Computed values

1. Sr5Ge2Po2 in Cmce: r2SCAN volume 34.4 Å³/atom
2. MgRe2N4 in Pnnm: r2SCAN+rVV10 volume 10.6 Å³/atom